Task: estimate the r2SCAN+rVV10 result for adsorbed F$_{2}$ on bare Al(111) (coverage 0.91 per nm², reacted: split into 2 × F (on Al), 1 F-F bond opened).
Answer: shortest F_ads–Al_surf bond distance 1.68 angstrom